{"compound": "K3ReH6", "space_group": "Fm-3m", "method": "DFT (r2SCAN)", "net moment [μB/atom]": 0.00}
{"compound": "PaCI3", "space_group": "C2/m", "method": "r2SCAN+rVV10", "remark": "the magnetic order is undecided", "largest atomic moment [μB]": 0.75, "magnetisation [T]": 0.07, "size of the spin polarisation at Fermi level [%]": 100, "lead of parallel spins over the best other order [meV per magnetic atom]": 0.4}
{"compound": "ScInSn2", "space_group": "P4/mmm", "method": "DFT (r2SCAN)", "bulk modulus [GPa]": 65}
{"compound": "KAuTe2", "space_group": "Pmmm", "method": "DFT (r2SCAN)", "volume [Å³/atom]": 36.8}
{"compound": "SiH3I", "space_group": "P21/c", "method": "r2SCAN+D3", "density [g/cm³]": 2.72, "energy above competing phases [meV/atom]": -18}
{"compound": "TiVB4", "space_group": "Immm", "method": "DFT (r2SCAN)", "energy of formation [eV/atom]": -0.94}
{"compound": "Ba2ScPuO6", "space_group": "Fm-3m", "method": "DFT (r2SCAN)", "density [g/cm³]": 7.21, "energy above competing phases [meV/atom]": -60, "cohesive energy [eV/atom]": 6.21}
{"compound": "ThMn2Fe2Si3", "space_group": "P4mm", "method": "the learned potential PET-OMATPES, at its own relaxed structure and not DFT's", "volume in a learned potential, at its own relaxed structure [Å³ per atom]": 16.05, "formation energy in a learned potential, at its own relaxed structures [eV per atom]": -0.349, "energy above rivals in a learned potential, at its own relaxed structures [meV per atom]": 152}